First-principles data

Within HSE06, the aluminum-gallium pair (Al_{In}–Ga_{In}) in bixbyite indium oxide (space group Ia-3, cubic) (charge +1, spin 1/2, on the In site with 6 O at a mean 2.18 Å and the In site with 6 O at a mean 2.19 Å, about C1 symmetry, nucleus: O with 4 In at 2.12 to 2.27 Å, 2.71 Å from the atom with the most spin) is found to have a local p-channel spin population (PAW-sphere projection) of 0.054 electrons.

Within binary-encounter-Bethe (BEB) theory on G0W0 levels//ωB97X-D3(BJ), gaseous AlCl2(SMe) (name: dichloro(methanethiolato)aluminium) (remark: not checked against measurements) is found to have a position of the maximum in the electron ionisation cross-section of 66 eV.

Within r2SCAN ΔSCF on r2SCAN+rVV10 geometries, a Cl atom (bonded to Si, and to Al of the surface; Cl-Si 2.09 Å, Cl-surface Al 2.38 Å) of intact adsorbed SiCl4 on AlN(0001) with 0.75 F per top-layer Al atom (surface coverage 1.00 nm⁻²) (remark: its lab check passed, but had no case like this; the slab has an unscreened polarization field; the slab's own field lowers the top's lines by roughly 0.55 eV against the substrate's; at best metastable, as a reacted form is lower; a bond of the surface opens) is found to have an EB(Cl 2p3/2) (adsorbate-free surface E_vac = 0, calibrated to one experimental line) of 207.05 eV.

HfH(NH2)F adsorbed on the Hf/N termination of HfN(100) was studied in rev-vdW-DF2 (remark: this method missed its lab check), where its formation energy (reference phases: Hf(s), HF(g), NH3(g), H2(g)) equals -3.99 eV.